Compound; Case; Functional; Remark; Result
Si(100) 2×1 with both atoms of every dimer bearing one H; etch step F2(g) → 2 F (together on a further Si), with the surface's Si-Si and Si-H parted (the first reaction of F2 near the Si-Si dimer bond of (*Si)2(*SiH)SiF), surface unit cell of 1.18 nm²; rev-vdW-DF2//r²SCAN+rVV10; "not checked against measurements; other bonds change too"; ΔE from the separated reactants to the product -7.13 eV
reaction N2H4* → 2 NH2* on Mo(110) precovered with 1.7 PhEt per nm²; 1.75 nm² cell, PhEt: ethylbenzene; optB88-vdW//rev-vdW-DF2; "not checked against measurements; the search may have missed a lower arrangement of the layer"; reaction energy with each species adsorbed separately -2.89 eV